First-principles data

According to DFT (PBEsol), BaFCl in P4/nmm (-1.5% biaxial strain in the (100) plane, other dimensions held) has a wavenumber of the lowest-lying optical phonon at the Brillouin zone centre (negative if imaginary) of 82.60 cm^-1, an average high-frequency dielectric constant of 3.123 and a zero-frequency electronic refractive index (directional average) of 1.767. In the lab, unstrained BaFCl (tetragonal, P4/nmm) shows a refractive index of 1.64 (single value).

At the PET-OMat-S (machine-learned potential) level, TiZrPb2O6 in #99 ((001)-plane biaxial strain: -1.2%) shows a wavenumber of the lowest-lying optical phonon at the Brillouin zone centre (negative if imaginary) of 34.42 cm^-1.